DFT results

HSE06+D3 gives monoclinic CoAsO4 (C2/m) an a-axis lattice constant of 10.38 Å, a b of 2.813 Å, a cell parameter along the c axis of 4.826 Å, a ρ_calc of 5.240 g/cm³, a mean NN distance of 1.837 Å and an interaxial angle β in the conventional cell of 117.1 deg.
GGA-PBEsol gives a (110) film of Sr3Zn2Sn4 (about 9 Å thick, orientation given in the ordered crystal's axes, with germanium in place of the outermost tin) a mean NN distance of 2.827 Å, a thickness between the outermost atoms of 7.287 Å and a nearest-neighbor distance between a substituted site and the rest of the film of 2.489 Å.
BEEF-vdW gives a tetragonal BaAl2S4(100) slab (I422) (7.7 Å thick layer) a conduction band minimum below the vacuum level of 3.33 eV.
GGA-PBEsol gives CeTiGe (P4/nmm) a D(E) averaged from about 0.2 eV below to about 0.2 eV above EF of 2.426 states/eV per atom, a spin polarization ratio near the Fermi energy of 21.20 % and a highest spin magnetic moment among all atomic sites of 0.194 Bohr magnetons.
optB86b-vdW predicts that cubic ScAl3N4 (P-43m) has a Debye temperature from elastic constants of 732.4 K.
r²SCAN predicts that monoclinic Fr6Ga8Sn (Cm) (two solute atoms near each other) has an a-axis lattice constant of 9.205 Å, a b of 16.83 Å, a cell parameter along the c axis of 14.41 Å and a shortest Sn–Sn distance of 2.889 Å.
r2SCAN+D3(BJ) predicts that Ta substituting for Ti in TiSe2 (C2/m) (1 in 12) has a substitution energy E_sub of 1.03 eV.
GGA-PBEsol gives F substituting for O (next to 2 Ta) in NaBa3Ta2O9 (P-3m1) (1 in 18) a substitution energy E_sub of -3.03 eV.
HSE predicts that the (100) surface of Cu2InAlTe4 (I-42m) (15.2 Å film) has a conduction band minimum below the vacuum level of 3.63 eV.
r2SCAN+D4 gives the (110) surface of Cs2Ga2As2O (C2/m) (11.4 Å film) a valence band maximum below the vacuum level of 3.08 eV.
GGA-PBEsol gives a monoclinic Zr2NiGe2(001) slab (C2/m) (8.5 Å thick layer) a D(E) averaged from about 0.2 eV below to about 0.2 eV above EF of 0.996 states/eV per atom.
HISS predicts that a (0001) film of V2Ru (~13 Å thick ({111} of the parent cubic lattice), outermost V replaced by Nb) has a D(E) averaged from about 0.2 eV below to about 0.2 eV above EF of 0.584 states/eV per atom.
r2SCAN+D3(BJ) predicts that a sheet of triclinic ZrS2Br2 (P-1) (1-layer) has a mean NN distance of 2.430 Å, a thickness between the outermost atoms of 3.971 Å, an a-axis lattice constant of 6.761 Å and a b of 12.07 Å.
r2SCAN+rVV10 gives a neutral Na vacancy (site 5 of 5) in Na4NiTeO6 (P-1) (48-atom cell) a calculated HOMO-LUMO energy gap ΔEHL of 0.549 eV.
HSE predicts that a tetragonal Ti5Ru4Al(110) slab (P4/mmm) (4.3 Å thick layer) has an E_vac − EF of 4.37 eV.
HSE gives monoclinic Ba2MgB2S6 (C2/m) an E_f of -1.39 eV atom⁻¹.
GGA-PBEsol predicts that a (10-10) film of PbSnS2 (about 8 Å thick ({211} on the underlying cubic axes), with Sr for the outermost Pb) has a conduction band minimum below the vacuum level of 2.98 eV.
GGA-PBEsol predicts that tetragonal CdSn4Te5 (I4/m) has a B0 of 48 GPa.
HSE gives tetragonal Y4BiTe3 (I4/mmm) a calculated band gap of 0.00 eV.
optB88-vdW gives a bromine-on-oxygen substitution (site 1 of 2) in monoclinic Sn3O4 (P21/c) (1-in-16 replacement) (remark: doubtful: it includes the strain energy of another functional's geometry) a substitution energy E_sub of 3.50 eV.
PBEsol+D3(BJ) predicts that a neutral interstitial lithium atom in rhombohedral Be3CdZn3S7 (R3m) (42-atom host supercell, chemical potentials taken from the elemental phases) (remark: doubtful: it includes the strain energy of another functional's geometry) has a ΔEf of 0.25 eV.
r2SCAN+rVV10 predicts that the (010) surface of InAuNiSn (C2/m) (4.1 Å film) has a D(E) averaged from about 0.2 eV below to about 0.2 eV above EF of 0.491 states/eV per atom.
PET-OMat-S (machine-learned potential) predicts that tetragonal Nb2Fe (I4/mmm) has a GH of 43.32 GPa, a Hill-averaged Young's modulus of 120.4 GPa, an elastic tensor component C11 of 224.3 GPa, an elastic tensor component C12 of 171.8 GPa, an elastic tensor component C13 of 150.5 GPa and an elastic tensor component C33 of 241.2 GPa.
HSE06+D3(BJ) gives an arsenic-on-selenium substitution in hexagonal SbSeCl (P63mc) (1-in-18 replacement) a calculated widest band gap in the vicinity of the Fermi level of 0.949 eV, a net magnetic moment of the simulation cell (spin only) of 1 Bohr magnetons and a highest spin magnetic moment among all atomic sites of 0.095 Bohr magnetons.